First-principles data

Calculations on CuGa [Pm-3m] with DFT (PBE) yield an electronic density of states near the Fermi level (within about 0.2 eV) of 0.338 states/eV per atom and a mean carrier speed at the Fermi energy of 10.73 10⁵ m/s. With r2SCAN meta-GGA, we obtain for NiAl (nickel monoaluminide) [R-3m] (relaxed from the CuPt structure type) an electronic density of states near the Fermi level (within about 0.2 eV) of 0.376 states/eV per atom and a mean carrier speed at the Fermi energy of 6.583 10⁵ m/s. With DFT (PBE), we obtain for Pb2HfNbO6 [P4/mmm] (-2% uniaxial strain along [100]) an electronic density of states near the Fermi level (within about 0.2 eV) of 0.376 states/eV per atom, a strain energy Es of 5.021 meV per atom and a uniaxial stress (tension positive) of -6.006 GPa. Calculations on WCo2 [P-3m1] with DFT-LDA yield an electronic density of states near the Fermi level (within about 0.2 eV) of 1.321 states/eV per atom, a mean carrier speed at the Fermi energy of 2.468 10⁵ m/s, a near-EF spin polarization of -19.29 % and a highest spin moment of any atom of 0.171 Bohr magnetons. Calculations on AuSn2 [Fm-3m] (in the unit cell of AuIn2) with DFT (PBE) yield an electronic density of states near the Fermi level (within about 0.2 eV) of 0.529 states/eV per atom, a mean carrier speed at the Fermi energy of 9.781 10⁵ m/s, a c11 of 116.3 GPa, a c12 of 75.40 GPa and a c44 of -1.66 GPa. Calculations on CuCdInO3 [P3m1] (under an applied pressure of 15 GPa) with r2SCAN meta-GGA yield an electronic density of states near the Fermi level (within about 0.2 eV) of 0.309 states/eV per atom. Calculations on B3 hafnium nitride (biaxial ε∥ = -1%, (110) plane) with PW91 yield an electronic density of states near the Fermi level (within about 0.2 eV) of 0.317 states/eV per atom and a mean carrier speed at the Fermi energy of 7.447 10⁵ m/s. Calculations on Ti3CN2 [Immm] with DFT (PBEsol) yield an electronic density of states near the Fermi level (within about 0.2 eV) of 0.353 states/eV per atom. With DFT-LDA, we obtain for MnCoNi6 [P4/mmm] an electronic density of states near the Fermi level (within about 0.2 eV) of 1.313 states/eV per atom, a near-EF spin polarization of -57.35 % and a highest spin moment of any atom of 3.135 Bohr magnetons. Calculations on NbVS4 [P-6m2] with LDA (VWN) yield an electronic density of states near the Fermi level (within about 0.2 eV) of 0.793 states/eV per atom, a near-EF spin polarization of -14.56 % and a highest spin moment of any atom of 0.551 Bohr magnetons. Calculations on a 2D sheet of HfVTe4 with DFT (PBE) yield an electronic density of states near the Fermi level (within about 0.2 eV) of 0.763 states/eV per atom, a highest spin moment of any atom of 0.001 Bohr magnetons and a near-EF spin polarization of 55.48 %. Calculations on CdS [Fm-3m] (on the lattice of MnS) with LDA (VWN) (remark: doubtful) yield an electronic density of states near the Fermi level (within about 0.2 eV) of 0.082 states/eV per atom.